Calculated properties

Task: estimate the r2SCAN+rVV10//rev-vdW-DF2 result for BH2 adsorbed on Ir(211) precovered with 1.6 hfac per nm² (1.82 nm² cell, hfac: hexafluoroacetylacetonate) (remark: the same calculation in rev-vdW-DF2 missed its lab check on clean surfaces; an adsorbed state may be short-lived; the clean surface's cell may differ in width).
Answer: change in E_ads with respect to the pristine surface (positive = less strongly bound) 0.34 eV

Q: What does rev-vdW-DF2 give for dmap adsorbed on Al/Ni-terminated NiAl(110) precovered with 2.4 dmap per nm² (1.64 nm² cell, dmap: 1-dimethylamino-2-propoxide) (remark: this method missed its lab check on clean surfaces; the layer rearranges into a higher form than its reference, and a lower one may exist; the layer has a lower arrangement that the search missed; the clean surface's cell may differ in width)?
A: The change in E_ads with respect to the pristine surface (positive = less strongly bound) is 1.21 eV.